First-principles data

Formula; Case; Functional; Remark; Imaginary frequency (rest of the glass fixed) [cm-1]; Distance of the departing oxygen atom from the attacked aluminum atom [Å]; Distance between the attacked Al and the O of the molecule [Å]; Separation between the incoming molecule's O and the transferred H [Å]; Interatomic distance between the departing O and the migrating H [Å]
amorphous LaAlO3; reaction Al-O + H2O → Al-OH + H-O of one molecule with one Al-O bond, at one 1.76 Å bond picked for a low transition state and for a low product, with the attacked Al bonded to 4 O, and the leaving O to 2 Al and 1 La at angles of 95° and 121° to the bond, at the transition state; r2SCAN+rVV10; "a learned potential made the glass; other bonds change too; the attacked bond doesn't fully break"; 317; 1.81; 2.53; 1.17; 1.23